compound, case, method, remark, result
"bilayer-stepped 4H-SiC(0001), otherwise H-saturated", "reaction AlCl3(g) → AlCl2* + Cl* (dissociative adsorption) at two neighbouring atoms of a step's edge (bare C and bare C), A = 2.62 nm² per surface cell", transition-state theory on HSE06-D3(BJ)//r2SCAN+rVV10, r2SCAN+rVV10 missed its lab check on barriers; a higher saddle may lie on the way; a spin crossing wasn't calculated; the saddle covers only a later part of the step, "log10 of the rate constant of crossing the barrier in s⁻¹ (from the start of the path, 1100 °C) 11.6; log10 of the rate constant of crossing the barrier in s⁻¹ (from the start of the path, 1350 °C) 11.8; log10 of the rate constant of crossing the barrier in s⁻¹ (from the start of the path, 1600 °C) 11.9"
α-cristobalite SiO2(101) with 4.9 single silanols per nm², "reaction O-H* + SiH3(NSi2H6) → O-SiH3* + disilazane (first ligand exchange), 1.63 nm² cell", transition-state theory on ωB97M-V//r2SCAN+rVV10, r2SCAN+rVV10 missed its lab check on barriers, "log10 of the rate constant of crossing the barrier in s⁻¹ (from the adsorbed state, 300 °C) 4.1; log10 of the rate constant of crossing the barrier in s⁻¹ (from the adsorbed state, 400 °C) 5.1"
Si(001)-(2×1) with all other surface sites capped by H, "reaction GeH3CH3(g) → GeH2CH3* + H* (dissociative adsorption) at the two atoms of one dimer (bare Si and bare Si), A = 2.36 nm² per surface cell", transition-state theory on HSE06-D3(BJ)//r2SCAN+rVV10 with a ωB97M-V cluster correction, r2SCAN+rVV10 missed its lab check on barriers, "log10 of the rate constant of crossing the barrier in s⁻¹ (from the adsorbed state, 800 °C) 10.2; log10 of the rate constant of crossing the barrier in s⁻¹ (from the adsorbed state, 1000 °C) 10.5"
a-InGaZnO₄ slab with a surface OH concentration of 6.9 per nm², "reaction O-InMe(dmp)* + H2O → O-In(OH)(dmp)* + CH4 (co-reactant's ligand exchange; following O-H* + InMe2(dmp) → O-InMe(dmp)* + CH4; the grafted In is bonded to two O of the surface; dmp = 3-dimethylaminopropyl), in-plane supercell area of 1.16 nm²", transition-state theory on HSE06-D3(BJ)//r2SCAN+rVV10, r2SCAN+rVV10 missed its lab check on barriers; one patch of a glass that a learned potential made; the barrier may be largely the molecule's release from another site, "log10 of the rate constant of crossing the barrier in s⁻¹ (from the adsorbed state, 300 °C) 1.3; log10 of the rate constant of crossing the barrier in s⁻¹ (from the adsorbed state, 400 °C) 3.1"